Task: estimate the r²SCAN result for Bi2ScO6 (P321).
Answer: unscreened plasma energy of free electrons 1.89 eV, least unscreened plasma energy over polarisations 1.56 eV, lowest plasmon 1.08 eV, width of clear window above plasmon 0.33 eV, sunlight absorbed by an opaque piece 75 % and daylight through a 10 nm film 68 %